compound; symmetry; system; theory; remark; result; measured
monoclinic FeSeS; P2₁/c; -; HISS; -; computed direct gap Eg,dir 3.210 eV; -
MgRuRhSi; F-43m; Sn substituting for Si, 1 in 8; HSE06; -; energy of substitution 1.17 eV; -
Sc4Rh5In; P4/mmm; (110) surface, 4.5 Å film; HSE06; -; computed electronic band gap 0.00 eV; -
Sc3Co2Si4; C2/m; (010) surface, 5.8 Å film; HSE06; doubtful: it includes the strain energy of another functional's geometry; surface energy γ 2.02 J m⁻²; -
tetragonal Ta₄ZrC₅; I4/mmm; neutral V_{Zr}, 50 atoms/cell; r2SCAN; -; N(E) within ~0.4 eV of EF 0.270 states/eV per atom; -
triclinic Cu₁₃Pt₂; P1̄; -; PBEsol; -; E_f -0.06 eV per atom; -
orthorhombic AlScMgO₄; Imma; neutral V_{Sc}, 28 atoms/cell; HSE06; -; "computed largest Eg near the Fermi energy 3.378 eV; computed energy separation between the highest filled and lowest empty states 0.000 eV; cell spin magnetic moment 3 μB; largest local spin magnetic moment μ_spin 0.680 μB"; -
Zr4IrGa; I422; neutral Ir vacancy, 24-atom cell, from the pure elements; r2SCAN+SOC; doubtful: it includes the strain energy of another functional's geometry; formation enthalpy 2.76 eV; -
tetragonal Pt₅Fe₄V; P4/mmm; -; optB88-vdW; -; magnetic moment per atom 1.27 Bohr magnetons per atom; -
monoclinic In₂S₃; Cm; two-dimensional structure, 3-layer; rVV10; -; computed direct gap Eg,dir 1.227 eV; bulk In2S3 (β, I41/amd): smallest direct gap 2.03 eV (300 K, optical)
YNb2Pd9; I4/mmm; Co substituting for Pd (site 1 of 4), 1 in 18; PET-OMat-S (machine-learned potential); -; energy of substitution 1.83 eV; -
tetragonal VGeSb; P4/nmm; -; PBEsol; -; "N(E) within ~0.2 eV of EF 0.333 states/eV per atom; Voigt–Reuss–Hill shear modulus 98.68 GPa; E_Hill 236.2 GPa; single-crystal elastic constant C11 238.9 GPa; single-crystal elastic constant C12 85.32 GPa; single-crystal elastic constant C13 63.68 GPa"; -
tetragonal CrNa₂KO₄; I4̄2m; (100) face, 5.7 Å thin film; HSE06; -; valence band maximum below the vacuum level 5.24 eV; -
Li2ZrO3; Cmmm; (010) surface, 19.0 Å film; HSE12s; -; valence band maximum below the vacuum level 7.22 eV; -
hexagonal AuYSi; P6̄m2; (112̄0) face, 6.4 Å thin film; LDA; doubtful: it includes the strain energy of another functional's geometry; surface energy γ 1.67 J m⁻²; -
L12 Rh₃Nb; -; Si_{Rh}, doped with 8.33% silicon; vdW-DF-cx; -; N(E) within ~0.4 eV of EF 0.473 states/eV per atom; -
orthorhombic Al₄Ag₂MoNb; Pmm2; neutral V_{Al} (site 4 of 4), 32 atoms/cell; HSE12; -; N(E) within ~0.4 eV of EF 0.470 states/eV per atom; -
monoclinic Al₈GaInAs₈Sb₂; C2; -; r2SCAN; -; mixing energy relative to GaAl₄As₄Sb and InAl₄As₄Sb in the Imm2 structure 0.905 meV atom⁻¹; -
monoclinic NbLaO₄; P2/c; (010) face, 17.0 Å thin film; SevenNet-0 (machine-learned potential); -; surface energy γ 0.78 J m⁻²; -
rhombohedral CrNaSe₂; R3m; (112̄0) face, 9.3 Å thin film; HSE06; -; largest local spin magnetic moment μ_spin 3.243 μB; -
orthorhombic La₂STe₂; Cmc2₁; (110) face, 8.7 Å thin film; revTPSS; doubtful: it includes the strain energy of another functional's geometry; surface energy γ 0.65 J m⁻²; -
cubic AuPdCa₂; Fm3̄m; (110) face, 12.5 Å thin film; BEEF-vdW; doubtful: it includes the strain energy of another functional's geometry; surface energy γ 0.68 J m⁻²; -
orthorhombic MgSrBaS₂Br₂; Cmcm; -; AM05; doubtful: it includes the strain energy of another functional's geometry; E_f -2.05 eV per atom; -
NaOsO3; Pnma; (100) surface, 5.4 Å film; r2SCAN+rVV10; doubtful: it includes the strain energy of another functional's geometry; surface energy γ 1.39 J m⁻²; -